DFT results

Compound	System	Theory	Remark	Result
tetragonal (P4mm) PbZr<sub>0.5</sub>Ti<sub>0.5</sub>O<sub>3</sub>(001) sandwiched between short-circuited Au(001) electrodes	17 cation planes thick, ending in PbO, ordered alloy, fcc Au strained to fit the film, abrupt single-domain model, planes counted from the interface that the polarization points away from	r2SCAN+rVV10	not checked against measurements	avg. cation Bader charge, cation plane no. 7 1.40 e; avg. cation Bader charge, cation plane no. 8 2.47 e; avg. cation Bader charge, cation plane no. 9 1.40 e; avg. cation Bader charge, cation plane no. 10 2.47 e; avg. cation Bader charge, cation plane no. 11 1.40 e; avg. cation Bader charge, cation plane no. 12 2.47 e
hexagonal wurtzite Zn<sub>0.67</sub>Mg<sub>0.33</sub>O(0001) slab between the Hf-terminated (111) surfaces of two HfN electrodes shorted together	N = 8 cation planes, ordered alloy, minority cation in zigzag chains, rock-salt HfN strained to the film, single domain, planes counted from the interface the polarization is directed away from	r2SCAN+rVV10	not checked against measurements; an interface reacted	avg. cation Bader charge, cation plane no. 7 0.94 e; avg. cation Bader charge, cation plane no. 8 0.51 e
a shorted capacitor of polar (Pca21) HfO2 (001) between W(110) electrodes	8 cation planes thick, bcc W strained to fit the film, abrupt single-domain model, polarization counted from cubic fluorite, with 1 O added for each outermost cation at its top interface, polarized away from the top interface, planes counted from the interface that the polarization points away from	r2SCAN+rVV10	not checked against measurements	avg. cation Bader charge, cation plane no. 7 2.65 e; avg. cation Bader charge, cation plane no. 8 2.29 e
short-circuited Pt(110)/ZrO<sub>2</sub>(001)/Pt(110) capacitor with a polar Pca2_1 film	8 cation planes thick, fcc Pt strained to fit the film, abrupt single-domain model, polarization counted from cubic fluorite, polarized from bottom to top, with one O moved from the film's outermost layer into the electrode at the top interface, one per 80 Å², neutral cell, planes counted from the interface that the polarization points away from	r2SCAN+rVV10	not checked against measurements; the electrode is strained by up to 5.3%; an electrode reconstructed; the defect may be spread over several sites	avg. cation Bader charge, cation plane no. 7 2.67 e; avg. cation Bader charge, cation plane no. 8 2.48 e
a shorted capacitor of wurtzite AlN (0001) between Ti-ended TiN(111) electrodes	8 cation planes thick, rock-salt TiN strained to fit the film, abrupt single-domain model, with 1/3 N removed for each outermost cation at its top interface, polarized away from the top interface, planes counted from the interface that the polarization points away from	r2SCAN+rVV10	not checked against measurements	avg. cation Bader charge, cation plane no. 7 2.39 e; avg. cation Bader charge, cation plane no. 8 1.44 e
short-circuited stack of SrO-ended SrRuO<sub>3</sub>(001) bottom electrode, tetragonal P4mm PbTiO<sub>3</sub> (001) film and SrO-ended SrMoO<sub>3</sub>(001) top electrode	17 cation planes thick, ending in TiO2, cubic perovskite SrRuO3 and cubic perovskite SrMoO3 strained to fit the film, abrupt single-domain model, polarized away from the top interface, planes counted from the interface that the polarization points away from	r2SCAN+rVV10	not checked against measurements	avg. cation Bader charge, cation plane no. 7 2.30 e; avg. cation Bader charge, cation plane no. 8 1.43 e; avg. cation Bader charge, cation plane no. 9 2.30 e; avg. cation Bader charge, cation plane no. 10 1.43 e; avg. cation Bader charge, cation plane no. 11 2.30 e; avg. cation Bader charge, cation plane no. 12 1.43 e
hexagonal wurtzite Al<sub>0.67</sub>Sc<sub>0.33</sub>N(0001) slab between the Ti-terminated (111) surfaces of two TiN electrodes shorted together	8 cation planes thick, ordered alloy with zigzag chains of the rarer cation, rock-salt TiN strained to fit the film, abrupt single-domain model, with Mo in place of the metal of the electrode's first plane at its top interface, polarized toward the top interface, planes counted from the interface that the polarization points away from	r2SCAN+rVV10	not checked against measurements; the electrode is strained by up to 5.6%	avg. cation Bader charge, cation plane no. 7 2.22 e; avg. cation Bader charge, cation plane no. 8 1.98 e
short-circuited Mo(110)/wurtzite Al<sub>0.67</sub>Sc<sub>0.33</sub>N(0001)/Mo(110) capacitor	8 cation planes thick, ordered alloy with zigzag chains of the rarer cation, bcc Mo strained to fit the film, abrupt single-domain model, with Ta in place of the metal of the electrode's first plane at its top interface, polarized away from the top interface, planes counted from the interface that the polarization points away from	r2SCAN+rVV10	not checked against measurements	avg. cation Bader charge, cation plane no. 7 2.22 e; avg. cation Bader charge, cation plane no. 8 2.03 e
short-circuited Mo(110)/Hf<sub>0.5</sub>Zr<sub>0.5</sub>O<sub>2</sub>(001)/Mo(110) capacitor with a polar Pca2_1 film	8 cation planes thick, ordered alloy, bcc Mo strained to fit the film, abrupt single-domain model, polarization counted from cubic fluorite, with Ru in place of the metal of the electrode's first plane at its top interface, polarized toward the top interface, planes counted from the interface that the polarization points away from	r2SCAN+rVV10	not checked against measurements; an electrode reconstructed	avg. cation Bader charge, cation plane no. 7 2.67 e; avg. cation Bader charge, cation plane no. 8 2.41 e
short-circuited TiN(111)/Hf<sub>0.5</sub>Zr<sub>0.5</sub>O<sub>2</sub>(001)/TiN(111) capacitor with a polar Pca2_1 film and Ti-terminated electrodes	8 cation planes thick, ordered alloy, rock-salt TiN strained to fit the film, abrupt single-domain model, polarization counted from cubic fluorite, with V in place of all the outermost cations and 1/2 O added for each outermost cation at its top interface, polarized toward the top interface, planes counted from the interface that the polarization points away from	r2SCAN+rVV10	not checked against measurements	avg. cation Bader charge, cation plane no. 7 2.62 e; avg. cation Bader charge, cation plane no. 8 1.48 e
short-circuited Al(111)/wurtzite Al<sub>0.67</sub>Sc<sub>0.33</sub>N(0001)/Al(111) capacitor	8 cation planes thick, ordered alloy with zigzag chains of the rarer cation, fcc Al strained to fit the film, abrupt single-domain model, polarized from bottom to top, with one N moved from the film's outermost layer into the electrode at the bottom interface, one per 55 Å², neutral cell, planes counted from the interface that the polarization points away from	r2SCAN+rVV10	not checked against measurements; an electrode reconstructed	avg. cation Bader charge, cation plane no. 7 2.23 e; avg. cation Bader charge, cation plane no. 8 2.05 e
short-circuited W(110)/ZrO<sub>2</sub>(001)/W(110) capacitor with a polar Pca2_1 film	8 cation planes thick, bcc W strained to fit the film, abrupt single-domain model, polarization counted from cubic fluorite, with 1/2 O added for each outermost cation at its top interface, polarized toward the top interface, planes counted from the interface that the polarization points away from	r2SCAN+rVV10	not checked against measurements	avg. cation Bader charge, cation plane no. 7 2.67 e; avg. cation Bader charge, cation plane no. 8 2.43 e
a shorted capacitor of wurtzite AlN (0001) between IrAl(110) electrodes	8 cation planes thick, CsCl-type IrAl strained to fit the film, abrupt single-domain model, polarized from bottom to top, with one N vacancy in the outermost layer at the bottom interface, one per 83 Å², neutral cell, planes counted from the interface that the polarization points away from	r2SCAN+rVV10	not checked against measurements; the electrode is strained by up to 5.8%; an electrode reconstructed	avg. cation Bader charge, cation plane no. 7 2.40 e; avg. cation Bader charge, cation plane no. 8 2.27 e
a shorted capacitor of polar (Pca21) Hf0.5Zr0.5O2 (001) between Ti(0001) electrodes	8 cation planes thick, ordered alloy, hcp Ti strained to fit the film, abrupt single-domain model, polarization counted from cubic fluorite, planes counted from the interface that the polarization points away from	r2SCAN+rVV10	not checked against measurements; the film became distorted at an interface	avg. cation Bader charge, cation plane no. 7 2.53 e; avg. cation Bader charge, cation plane no. 8 1.95 e